At the PBE+D3(BJ) level, a sheet of 1T-PtSe2 [P-3m1] (1 layer) shows an ionization potential of 5.6 eV.

At the DFT-r2SCAN level, the Sb$_{Si}$ defect in ordered TiSi$_{0.5}$Ge$_{0.5}$ [Pmma] (12.5% Sb doping) shows a lattice constant a of 6.362 Å, a lattice constant b of 3.602 Å, a lattice constant c of 6.225 Å, a mean distance from the doped site to its 6 nearest neighbours of 2.731 Å and a change in volume per atom of 1.829 %.